{"formula": "LaNiRuSi2", "sg": "I-4m2, #119", "xc": "HSE06 hybrid DFT", "c33 [GPa]": 151.3, "c44 [GPa]": 109.5, "Hill-averaged Poisson ratio": 0.218, "polycrystalline P-wave velocity [km/s]": 6.001, "transverse acoustic velocity v_T in polycrystalline form [km/s]": 3.603, "Debye characteristic temperature from elastic data [K]": 462.8}
{"formula": "Ca2RuGaN", "sg": "P4/mmm, #123", "xc": "DFT (PBEsol)", "c33 [GPa]": 380.2, "c44 [GPa]": 53.53, "Hill-averaged Poisson ratio": 0.258, "polycrystalline P-wave velocity [km/s]": 5.670, "transverse acoustic velocity v_T in polycrystalline form [km/s]": 3.239, "Debye characteristic temperature from elastic data [K]": 407.8}